rhombohedral PbZrO$_{3}$ [R3c]
functional: DFT (r2SCAN)
optical permittivity ε$_{opt}$: 5.50
lowest Γ-point optical vibrational wavenumber: 52 cm⁻¹
highest phonon frequency at Γ with the non-analytical term correction: 786 cm⁻¹
measured: PbZrO3 (Pbam): electronic permittivity = 4.8

NbO2I [Pnma]
functional: DFT (r2SCAN)
optical permittivity ε$_{opt}$: 6.34

LiBeF3 [Ama2]
functional: DFT (r2SCAN)
optical permittivity ε$_{opt}$: 1.62

LiZr3O5N [P3m1]
functional: hybrid DFT (HSE06)
optical permittivity ε$_{opt}$: 4.98
lowest Γ-point optical vibrational wavenumber: 80 cm⁻¹
highest phonon frequency at Γ with the non-analytical term correction: 715 cm⁻¹

Pt2SeS [P-4m2]
functional: DFT (r2SCAN)
optical permittivity ε$_{opt}$: 13.52
lowest Γ-point optical vibrational wavenumber: 100 cm⁻¹
highest phonon frequency at Γ with the non-analytical term correction: 428 cm⁻¹

Ca$_{5}$MgP$_{4}$ [P2$_{1}$/m]
functional: DFT (r2SCAN)
optical permittivity ε$_{opt}$: 7.26

tetragonal Sr$_{2}$ZnMoO$_{6}$
functional: DFT (r2SCAN)
optical permittivity ε$_{opt}$: 4.83
lowest Γ-point optical vibrational wavenumber: 27 cm⁻¹
highest phonon frequency at Γ with the non-analytical term correction: 812 cm⁻¹

Lu2CdSe4 [Fd-3m]
functional: DFT (r2SCAN)
optical permittivity ε$_{opt}$: 6.53

NaAlSiO4 [P213]
functional: DFT (r2SCAN)
optical permittivity ε$_{opt}$: 2.23

Pb3TiO6 [Cm]
functional: DFT (r2SCAN)
optical permittivity ε$_{opt}$: 5.74
lowest Γ-point optical vibrational wavenumber: 29 cm⁻¹
highest phonon frequency at Γ with the non-analytical term correction: 852 cm⁻¹
mean polar phonon frequency: 36 cm⁻¹

HgZn2S3 [P61]
functional: DFT (r2SCAN)
optical permittivity ε$_{opt}$: 6.26

Li$_{2}$CuBN$_{2}$ [P4$_{2}$/mnm]
functional: hybrid DFT (HSE06)
optical permittivity ε$_{opt}$: 4.84
lowest Γ-point optical vibrational wavenumber: 120 cm⁻¹
highest phonon frequency at Γ with the non-analytical term correction: 1830 cm⁻¹

Zn$_{2}$(TeO$_{3}$)Cl$_{2}$ [P2$_{1}$/c]
functional: DFT (r2SCAN)
optical permittivity ε$_{opt}$: 3.30

CsZnInF$_{6}$ [Imma]
functional: DFT (r2SCAN)
optical permittivity ε$_{opt}$: 2.20
lowest Γ-point optical vibrational wavenumber: 21 cm⁻¹
highest phonon frequency at Γ with the non-analytical term correction: 539 cm⁻¹

Li$_{2}$SnTe$_{2}$ [P-3m1]
functional: DFT (r2SCAN)
optical permittivity ε$_{opt}$: 11.86

Ag5PS4Cl2 [Amm2]
functional: DFT (r2SCAN)
optical permittivity ε$_{opt}$: 5.72
lowest optic-mode frequency ω$_{opt}$,min: 22 cm⁻¹
highest phonon frequency at Γ with the non-analytical term correction: 525 cm⁻¹
frequency of Ag vibrating in phase with its periodic images: 82 cm⁻¹

Tl2HgBr4 [P21]
functional: DFT (r2SCAN)
optical permittivity ε$_{opt}$: 4.52

BaAl$_{2}$TeBr$_{6}$ [P1]
functional: DFT (r2SCAN)
optical permittivity ε$_{opt}$: 3.28

pyrite PtP$_{2}$
functional: DFT (r2SCAN)
optical permittivity ε$_{opt}$: 17.25
lowest Γ-point optical vibrational wavenumber: 129 cm⁻¹
highest phonon frequency at Γ with the non-analytical term correction: 508 cm⁻¹

SrBe$_{2}$Br$_{6}$ [C2/m]
functional: DFT (r2SCAN)
optical permittivity ε$_{opt}$: 3.07
lowest optic-mode frequency ω$_{opt}$,min: 37 cm⁻¹
highest phonon frequency at Γ with the non-analytical term correction: 573 cm⁻¹
total width of the hyperbolic bands: 174 cm⁻¹

LiSb$_{5}$S$_{8}$ [P-1]
functional: DFT (r2SCAN)
optical permittivity ε$_{opt}$: 9.98

Sn$_{2}$TeI$_{2}$ [R-3m]
functional: DFT (r2SCAN)
optical permittivity ε$_{opt}$: 11.49

Li$_{2}$CuAlP$_{2}$ [I-42d]
functional: DFT (r2SCAN)
optical permittivity ε$_{opt}$: 9.13
lowest Γ-point optical vibrational wavenumber: 97 cm⁻¹
highest phonon frequency at Γ with the non-analytical term correction: 484 cm⁻¹

AgBiS$_{2}$ [R-3m]
functional: DFT (r2SCAN)
optical permittivity ε$_{opt}$: 14.64
lowest Γ-point optical vibrational wavenumber: 61 cm⁻¹
highest phonon frequency at Γ with the non-analytical term correction: 253 cm⁻¹
mean polar phonon frequency: 83 cm⁻¹